Simulation summary

- monoclinic thallium cadmium cobalt chloride (TlCdCoCl5) in C2/c: r²SCAN+U+rVV10 enthalpy of formation -1.2 eV per atom
- Y4MgAgZn2 in R-3m: DFT-r2SCAN mean imaginary part of the interband dielectric function from 800 to 2500 nm 24
- monoclinic CdGaInSe2Te2 in C2: r²SCAN+rVV10 shifted to the HSE06 gap refractive index extrapolated to infinite wavelength 2.73, high-frequency relative permittivity 7.47, real refractive index (589 nm) 3.13, long-wavelength birefringence 0.052, optical anisotropy Δn (589 nm) 0.085, direct absorption edge (α = 1 μm⁻¹) 1.97 eV
- orthorhombic holmium cobalt silicide (HoCoSi) in Pnma: DFT-r2SCAN average Bader charge of Ho 1.47 e, average Bader charge of Co -0.68 e, average Bader charge of Si -0.79 e
- hexagonal Cs3STe2 in P-62m: r²SCAN+rVV10 average Bader charge of Cs 0.77 e, average Bader charge of Te -0.76 e, average Bader charge of S -0.79 e
- orthorhombic magnesium orthostannate in Pbam: DFT-r2SCAN enthalpy of formation -2.5 eV per atom
- KBC4O8 in Cmcm: DFT-HSE06 calculated band gap 5.4 eV
- orthorhombic intermetallic Ba2Cd3Bi4 in Cmce: r²SCAN+rVV10 density of electronic states at εF 0.32 per eV per atom
- orthorhombic intermetallic CaScSn2 in Amm2: DFT-r2SCAN Fermi-level density of states g(EF) in the presence of SOC 0.68 per eV per atom
- cubic yttrium bismuth oxide (YBi12O20) in I23: DFT-r2SCAN density of electronic states at εF 0.37 per eV per atom
- tetragonal palladium gallium arsenide (Pd7GaAs2) in I4/mmm: DFT-r2SCAN imaginary dielectric function ε2 (interband only) at 3 eV 11, imaginary dielectric function ε2 (interband only) at 5 eV 6.2
- CoPS in Pmn21: DFT-HSE06 calculated band gap 1.2 eV [observed: CoPS (pyrite-type derivative, tetragonal): band gap 0.4 eV (298 K)]
- Dion–Jacobson layered perovskite BiCsNb2O7: DFT-r2SCAN CBM effective mass 0.90 m_e
- triclinic stannous sulfate in P-1: r²SCAN+rVV10 shifted to the HSE06 gap direct absorption edge (α = 1 μm⁻¹) 4.53 eV, calculated absorption onset energy minus bandgap 0.06 eV, direct absorption edge (α = 10 μm⁻¹) 5.18 eV, direct absorption coefficient at 589 nm 0.00 per μm, maximum theoretical PV efficiency for a 0.5-micrometer-thick absorber (direct absorption only) 0.0 %
- monoclinic GaNbO12P2S in Cc: DFT-r2SCAN valence-band separation Ev1 − Ev2 0.07 eV
- rhombohedral potassium lithium gallium fluoride (K2LiGa3F12) in R-3m: r²SCAN + SOC spin-orbit-induced spin splitting in the valence band 0.00 meV, VB spin-splitting coefficient α 0.00 eV Å, conduction band spin-splitting energy 0.00 meV, k-linear conduction-band spin-splitting coefficient 0.00 eV Å